| crystal | space group | method | nearest-neighbour bond length d(Se–O) [Å] | nearest-neighbour bond length d(Ac–O) [Å] | nearest-neighbour bond length d(Ac–Cl) [Å] |
|---|---|---|---|---|---|
| Ac(SeO3)Cl | Pnma | DFT-r2SCAN | 1.68 | 2.44 | 2.96 |